DFT results

Compound & System & Functional & Remark & S-H bond length (charge state 0) [Å] & Harmonic S-H stretch wavenumber (charge state 0) [cm-1] & Anharmonic S-H stretch wavenumber (charge state 0) [cm-1] & Harmonic S-D stretch wavenumber (charge state 0) [cm-1] & Anharmonic S-D stretch wavenumber (charge state 0) [cm-1] \\
\hline
a Si dangling bond (backed by two O and one Si) with added SH near the interface of SiO2 on Si(110) & 1.4 Å into the amorphous SiO2 from interface 1 & r2SCAN & one site in one model; this method missed its lab check & 1.343 & 2681 & 2589 & 1925 & 1877 \\
Si dangling bond (backed by one Ge, one O and one Si) with added SH near the interface of HfO2/SiO2 on Si0.75Ge0.25(001) strained to Si & 0.6 Å below interface 1 on the Si0.75Ge0.25 side, top SiO2/Si0.75Ge0.25(001) interface & r2SCAN & one site in one model; this method missed its lab check & 1.343 & 2650 & 2544 & 1903 & 1848 \\